Calculated properties

clean W(110) vs. amorphous SiO2 with 4.1 OH/nm², initial uptake of tricarbonyl(trimethylenemethane)ruthenium after the inhibitor trimethoxy(propyl)silane (100 Pa; a full layer wherever it stays), partial pressure of the precursor: 10 Pa
functional: transition-state theory on optB88-vdW//r2SCAN+rVV10 (no better than guessing on published processes)
remark: r2SCAN+rVV10 missed its lab check on sticking probabilities; first steps on ideal surfaces, not a film's selectivity; one patch of a glass that a learned potential made; the reference surface relaxed to a lower form; the slab has a lower form; this approach missed its lab check on selectivity
log10 of the uptake rate on W(110) over that on SiO2 (150 °C): -14.1